We ran HSE06+D3(BJ) on bismuth vanadate(100) surface [P4/nbm] (11.2 Å thin film) and found that its ionization energy is 7.79 eV.
When tantalum pentoxide(010) surface [Pmmn] (6.5 Å thin film) is calculated with DFT-PBE, the ionization energy is 5.32 eV.
We ran DFT-PBE on HgZnSe2(11-20) surface [P3m1] (4.1 Å thin film) and found that its ionization energy is 5.70 eV.
When a two-dimensional crystal of InGaSe2 [P3m1] (4-layer slab) is calculated with optB86b-vdW (remark: doubtful), the ionization energy is 5.73 eV.